Calculated properties

θ-aluminium oxide (space group C2/m), H at an interstitial site complexed with a N substitutional on O, in its lowest form at each charge; HSE06 (remark: the pair may not be bound; not checked against measurements); relaxation volume (charge -2, Fermi level at the valence band top) 9.9 Å³; relaxation volume (charge -2, Fermi level at the conduction band bottom) -4.6 Å³; slope of the formation energy with tensile biaxial strain in the (001) plane (charge -2, Fermi level at the valence band top) -156 meV/%; slope of the formation energy with tensile strain under uniaxial stress along [100] (charge -2, Fermi level at the valence band top) -62 meV/%
alpha-gallium(III) nitride, Fe substitutional on Ga complexed with a B substitutional on Ga, in its lowest form at each charge; DD-r²SCAN (remark: not checked against measurements); relaxation volume (charge +1, Fermi level at the valence band top) -6.1 Å³; relaxation volume (charge +1, Fermi level at the conduction band bottom) -0.1 Å³; slope of the formation energy with tensile biaxial strain in the (001) plane (charge +1, Fermi level at the valence band top) 57 meV/%; slope of the formation energy with tensile strain under uniaxial stress along [100] (charge +1, Fermi level at the valence band top, minimum over orientations) -14 meV/%; slope of the formation energy with tensile strain under uniaxial stress along [100] (charge +1, Fermi level at the valence band top, maximum over orientations) 73 meV/%
4H-carborundum, Si-on-C antisite complexed with a F substitutional on C, in its lowest form at each charge; r²SCAN (remark: not checked against measurements); relaxation volume (charge +3, Fermi level at the valence band top) 21.1 Å³; relaxation volume (charge +3, Fermi level at the conduction band bottom) 22.2 Å³; slope of the formation energy with tensile biaxial strain in the (001) plane (charge +3, Fermi level at the valence band top) -611 meV/%; slope of the formation energy with tensile strain under uniaxial stress along [100] (charge +3, Fermi level at the valence band top, minimum over orientations) -296 meV/%; slope of the formation energy with tensile strain under uniaxial stress along [100] (charge +3, Fermi level at the valence band top, maximum over orientations) -177 meV/%
wurtzite aluminium nitride, missing Al atom complexed with a Sc substitutional on Al, in its lowest form at each charge; HSE06 (remark: not checked against measurements); relaxation volume (charge -3, Fermi level at the valence band top) 12.3 Å³; relaxation volume (charge -3, Fermi level at the conduction band bottom) -8.7 Å³; slope of the formation energy with tensile biaxial strain in the (001) plane (charge -3, Fermi level at the valence band top) -771 meV/%; slope of the formation energy with tensile strain under uniaxial stress along [100] (charge -3, Fermi level at the valence band top, minimum over orientations) -290 meV/%; slope of the formation energy with tensile strain under uniaxial stress along [100] (charge -3, Fermi level at the valence band top, maximum over orientations) -265 meV/%
monoclinic hafnium dioxide, S substitutional on O complexed with an Al substitutional on Hf, in its lowest form at each charge; HSE06 (remark: not checked against measurements); relaxation volume (charge +3, Fermi level at the valence band top) 2.7 Å³; relaxation volume (charge +3, Fermi level at the conduction band bottom) 2.8 Å³; slope of the formation energy with tensile biaxial strain in the (001) plane (charge +3, Fermi level at the valence band top) -92 meV/%; slope of the formation energy with tensile strain under uniaxial stress along [100] (charge +3, Fermi level at the valence band top) 55 meV/%
beta-Ga2O3 (space group C2/m), Mg on Ga's site next to S on O's site, in its lowest form at each charge; HSE06 (remark: the pair may not be bound; not checked against measurements); relaxation volume (charge -1, Fermi level at the valence band top) 13.8 Å³; relaxation volume (charge -1, Fermi level at the conduction band bottom) 6.3 Å³; slope of the formation energy with tensile biaxial strain in the (001) plane (charge -1, Fermi level at the valence band top) -142 meV/%; slope of the formation energy with tensile strain under uniaxial stress along [100] (charge -1, Fermi level at the valence band top) -10 meV/%
zinc-blende gallium(III) arsenide (space group F4̄3m), Si substitutional on Ga complexed with a Si substitutional on As, in its lowest form at each charge; r²SCAN; relaxation volume (charge 0) -4.8 Å³; slope of the formation energy with tensile biaxial strain in the (001) plane (charge 0) 25 meV/%; slope of the formation energy with tensile strain under uniaxial stress along [110] (charge 0, minimum over orientations) 11 meV/%; slope of the formation energy with tensile strain under uniaxial stress along [110] (charge 0, maximum over orientations) 13 meV/%
diamond cubic elemental silicon (space group Fd3̄m), N at an interstitial site complexed with substitutional Te, in its lowest form at each charge; DD-r²SCAN; relaxation volume (charge +1, Fermi level at the valence band top) 22.0 Å³; relaxation volume (charge +1, Fermi level at the conduction band bottom) 19.3 Å³; slope of the formation energy with tensile biaxial strain in the (001) plane (charge +1, Fermi level at the valence band top, minimum over orientations) -200 meV/%; slope of the formation energy with tensile biaxial strain in the (001) plane (charge +1, Fermi level at the valence band top, maximum over orientations) -114 meV/%; slope of the formation energy with tensile strain under uniaxial stress along [110] (charge +1, Fermi level at the valence band top, minimum over orientations) -149 meV/%; slope of the formation energy with tensile strain under uniaxial stress along [110] (charge +1, Fermi level at the valence band top, maximum over orientations) -21 meV/%
zinc-blende indium(III) phosphide, Hg substitutional on In, in its lowest form at each charge; DD-r²SCAN; relaxation volume (charge -1, Fermi level at the valence band top) -0.9 Å³; relaxation volume (charge -1, Fermi level at the conduction band bottom) -15.0 Å³; slope of the formation energy with tensile biaxial strain in the (001) plane (charge -1, Fermi level at the valence band top) 4 meV/%; slope of the formation energy with tensile strain under uniaxial stress along [110] (charge -1, Fermi level at the valence band top) 2 meV/%